Calculations on an atomically thin sheet of IrRhAs2I2 with DFT-LDA (remark: doubtful: it includes the strain energy of another functional's geometry) yield an energy of mixing from RhAsI and IrAsI as such sheets of -5.971 meV/atom.
With MACE-MPA-0 (machine-learned potential), we obtain for an atomically thin sheet of Ir3RhAs4I4 (remark: doubtful: the cell and its end members may not have kept one structure) an energy of mixing from RhAsI and IrAsI as such sheets of -2.871 meV/atom.